Simulation summary

N12 gives Sr2SiPtO6 (I4/m, no. 87) a ΔHf of -2.05 eV/atom. DFT (r2SCAN) predicts that BaCaHf2O6 (barium calcium hafnium oxide) (Pmm2, no. 25) has a ΔHf of -3.68 eV/atom.